Within HSE06 on r²SCAN geometries, an O atom (bonded to 2 In and 1 Ga at 1.87 to 2.14 Å) in non-crystalline InGaZnO4 (defect-free, melt-quenched sample 1) (remark: such values missed their lab check; a learned potential made the glass) is found to have an oxygen-17 quadrupolar coupling C_Q of 6.07 MHz.